Calculated properties

H in-diffusion at Si-terminated tetragonal MoSi₂(112), hydrogen at 1.2 atoms per nm², moving from its lowest energy minimum at depths up to 2.15 Å to its lowest at depths of 2.15 to 4.3 Å
functional: r2SCAN+rVV10 on rescaled rev-vdW-DF2 geometries
remark: not checked against measurements
ZPE-uncorrected overall barrier: 0.31 eV

W(100) without adsorbates, one impact of a neutral 8 eV He atom, incident along the normal, on a line that passes 1.46 Å from W at the top and 1.59 Å from W at the top, slab at 0 K
functional: r2SCAN molecular dynamics
remark: one trajectory, not a mean
maximum helium penetration past the outermost surface atom (negative if short of it): 0.12 Å
minimum projectile–W separation during the impact: 1.49 Å
highest single-atom tungsten recoil energy in the target: 0.25 eV

Y- and Nb-codoped o-HfO₂ (Pca2₁), Y at 12.5% and Nb at 12.5% of the cation sublattice, at zero stress, one Hf₂₄Y₄Nb₄O₆₄ SQS realization, spatially uniform switching, roles of polar and spacer layers exchanged
functional: r2SCAN+rVV10
remark: another path to the same state is lower
volume per cation at the transition state: 35.65 Å³
calculated electronic band gap (at the transition state): 3.96 eV

the reaction CHCCCHO* → CCCHO* + CH* on Mo(110)
functional: harmonic transition-state theory on optB88-vdW//rev-vdW-DF2
remark: the same calculation in rev-vdW-DF2 missed its lab check on barriers
log10(k_1/s⁻¹), forward step, T = 200 °C: 5.7
log10(k_1/s⁻¹), forward step, T = 300 °C: 7.0
log10(k_1/s⁻¹), forward step, T = 400 °C: 7.9
log10 of the reverse rate constant in s⁻¹ at 300 °C, per site at unit coverages: 2.2

rhodium metal (Rh) (#225), F interstitial
functional: RPBE
remark: not checked against measurements; may not be converged with the cell's size
site energy of F relative to its most favourable site, E_f − E_f,min: 1.45 eV

gaseous SnCl3(OiPr), name: trichloro(isopropoxo)tin
functional: B2GP-PLYP-D3(BJ)//ωB97X-D3(BJ)
remark: not checked against measurements; the ion is at best metastable
adiabatic ionization energy (AIE): 9.73 eV

bixbyite-type In₂O₃(111) with 1.7 HBr per nm² adsorbed on the clean surface, removal of one surface atom as H2O(g), periodic surface cell, 1.78 nm² in area
functional: rev-vdW-DF2//r2SCAN+rVV10
remark: not checked against measurements; an upper bound
minimum removal energy over the sites sampled, any ligands coming from the surface: 2.33 eV

bare (110) face of RuAl, surface Al atom (bonded to 6 Ru and 3 Al, and to 2 C of the adsorbate; 0.3 Å below the adsorbate-free surface's top heavy atom) beside intact adsorbed NiCp2, coverage 1.00 × 10¹⁴ cm⁻²
functional: r2SCAN+rVV10
remark: partly dissociated, with a bond stretched by over 18%
minimum bond distance r_min(Al–Ru): 2.37 Å
maximum Al–Ru bond length: 2.59 Å
minimum Al–Al bond length: 2.75 Å
longest Al-Al bond distance: 2.99 Å
Al(surface)-C(adsorbate) bond distance: 2.09 Å

glassy InGaZnO₄, Ga atom (bonded to 5 O; 4.00 Å from the defect) at an O vacancy holding one H (charge +1; as H on metal; the missing O was bonded to 1 Ga and 3 Zn; nearest metals Zn at 1.8 Å, Zn at 1.9 Å, Zn at 2.6 Å, Ga at 3.0 Å and In at 3.4 Å)
functional: LAK on r2SCAN geometries
remark: such values missed their lab check; a learned potential made the glass; the sign means little, as η is near 1
⁷¹Ga C_Q: 10.9 MHz

a-Ta₂O₅ slab with 4.7 surface OH per nm², reaction C3H9OSi* + H2O → C3H10OSi + OH* at a full inhibitor layer of (dimethylamino)trimethylsilane (bound by SiMe3(NMe2) + H* → SiC3H9* + C2H7N; 3.9 per nm²), A = 1.27 nm², P = 10 Pa
functional: transition-state theory on optB88-vdW//r2SCAN+rVV10
remark: r2SCAN+rVV10 missed its lab check on layers' densities and losses; one patch of a glass that a learned potential made; the slab has a lower form
Arrhenius E_a of the reaction from the adsorbed state at 250 °C: 0.75 eV
log10 of the first-order rate constant for reaction of the adsorbed species, in s⁻¹, at 250 °C: 6.1
base-10 logarithm of the reverse rate coefficient in s⁻¹ at 250 °C: 8.8
E_a for desorption of the gaseous product (Arrhenius, 250 °C): 1.04 eV
log10 of the desorption rate constant of the gaseous product in s⁻¹ at 250 °C: 9.6
log10 of the fraction of impinging molecules that react at 250 °C: -4.4

diamond cubic Si (Fd-3m), interstitial Ge, charge +1, spin 1/2, about C3v symmetry, nucleus: Si with 4 Si at 2.35 to 2.41 Å, 2.97 Å from the atom with the most spin, mean of 3 alike
functional: DD-PBE0 on HSE06 geometries
remark: this charge is never the stable one; probably depends on the cell's size
integrated spin magnetization in the atom's Voronoi volume: 0.017 electrons

amorphous SiO₂ surface with 4.1 fluorine atoms per square nanometer, etch step (*O)2SiF2 + FNO(g) → (*O)SiF3 + *ONO (FNO breaking the Si-O back bond), 1.45 nm² slab cell, reaction at the Si with starting bonds of 1.56 and 1.58 Å to F and 1.60 and 1.61 Å to O, of which the 1.61 Å one is cleaved
functional: RPBE//r2SCAN+rVV10
remark: not checked against measurements; one patch of a glass that a learned potential made; one site of one small amorphous model; the surface is metastable, as it has a lower form
ΔE_ads prior to reaction (< 0 when bound): 0.16 eV
energy change on forming the product from the separated reactants: 0.47 eV
product energy relative to the separated reactants at the best site found: 0.25 eV